Compound & Space group & Case & Functional & Result \\
\hline
(001)-oriented orthorhombic NaP surface & P212121, no. 19 & t_film = 5.0 Å & DFT-HSE06 & conduction band minimum below the vacuum level 1.25 eV \\
tetragonal Sr4CaCdP2Bi2 & P4/mmm, no. 123 & - & SevenNet-l3i5 (machine-learned potential) & second-order elastic constant C44 15.06 GPa; Γ-point frequency of the computational cell's topmost phonon branch 393.1 cm-1; VRH Poisson's ratio 0.294; longitudinal wave velocity of the polycrystalline aggregate 3.896 km/s; polycrystalline transverse sound velocity 2.105 km/s; Θ_D (elastic) 213.9 K \\